[Cu(NH3)(H2O)2]+ in aqueous media, distorted T-shaped, singlet | ωB97M-V/SMD//B3LYP-D4 with no outer waters | copper–ammonia Wiberg bond order: 0.27 | lowest Cu–OH2 Wiberg bond index: 0.06 | maximum copper–water bond order (Wiberg): 0.17
[Cu(NH3)(OH)](aq), linear structure, 2S + 1 = 1 | ωB97M-V/SMD//B3LYP-D4 with no outer waters | copper–ammonia Wiberg bond order: 0.27 | WBO(Cu–OH): 0.30